Calculated properties

A Ga atom (neighbours O at 1.84, 1.84, 1.84 and 1.88 Å; nearest metal In at 2.94 Å; 4.23 Å from the defect) at an O vacancy holding one H (charge 0; as H on metal; the missing O was bonded to 2 In and 1 Ga; nearest metals Ga at 1.8 Å, In at 2.2 Å, In at 2.4 Å, Ga at 3.3 Å and Zn at 3.3 Å) in amorphous InGaZnO4 with a low mass density of 4.75 g cm⁻³ was studied in HSE06 on r²SCAN geometries (remark: not checked against measurements; a learned potential made the glass; it may ionize in a larger cell; this method's Ga and In couplings were 30 to 70% too small in two measured radicals; the isotropic part lacks core polarization; this form is never the stable one in HSE06), where its ⁶⁹Ga isotropic hyperfine coupling constant equals 234 MHz, its smallest-magnitude principal value of the ⁶⁹Ga hyperfine tensor equals 227 MHz, its gallium-69 principal hyperfine parameter A of intermediate magnitude equals 228 MHz and its largest-magnitude principal value of the ⁶⁹Ga hyperfine tensor equals 247 MHz.